Calculations on an O atom (bonded to 3 Ga; 3.88 Å from the defect) at an O vacancy (charge 0; the missing O was bonded to 3 Ga; nearest metals Ga at 1.4 Å, Ga at 1.7 Å, Ga at 2.8 Å, Ga at 3.1 Å and Ga at 3.3 Å) in In-Ga-O in the amorphous phase (In:Ga at. ratio 1:5) with HSE06 on r2SCAN geometries (remark: such values missed their lab check; a learned potential made the glass; includes a lasting rearrangement of the glass) yield a quadrupole coupling C_Q of ¹⁷O of 6.33 MHz.
With r2SCAN on HSE06 geometries, we obtain for W substituting for Ga (W$_{Ga}$) in hexagonal GaN (charge +2, spin 1/2, about Cs symmetry, nucleus: Ga with 4 N at 1.93 to 2.03 Å, 3.28 Å from the atom with the most spin) (remark: the isotropic part lacks core polarization; in a test radical the isotropic part was over 25% off the all-electron value) an isotropic ⁶⁹Ga hyperfine coupling a of 126 MHz and an axial ⁶⁹Ga hyperfine coupling b (A∥ = a + 2b) of 7.17 MHz.
Calculations on the aqueous cleavage of the Si-C bond of SiF$_{3}$-CH$_{2}$Cl (a cluster model of a low-k film, as made or after a plasma) by F⁻ (3 additional explicit water molecules, 1 M etchant, associative mechanism) with ωB97M-V/SMD//B3LYP-D4 (remark: this method missed its lab check; the change with temperature is unreliable) yield a Gibbs energy barrier at 80 °C (largest rise from the reactants or any minimum reached first) of 116.2 kJ/mol and a log10 of the Eyring rate per bond in s⁻¹ (80 °C, 1 mol/L of etchant) of -4.3.
Calculations on the N–N complex (N$_{O}$–N$_{O}$) in polar orthorhombic HfO$_{2}$ (space group Pca2$_{1}$, no. 29) (charge +1, spin 1/2, on the O site with 3 Hf at a mean 2.10 Å and the O site with 3 Hf at a mean 2.10 Å, about C1 symmetry, nucleus: N with 1 N at 1.37 Å and 4 Hf at 2.17 to 2.90 Å, part of the defect, 1.37 Å from the atom with the most spin) with PBEsol on HSE06 geometries (remark: the electron may be partly the host's own) yield an isotropic ¹⁴N hyperfine coupling a of 2.32 MHz, an axial ¹⁴N hyperfine coupling b (A∥ = a + 2b) of 14.0 MHz and a net spin on the atom (in its Voronoi cell) of 0.285 electrons.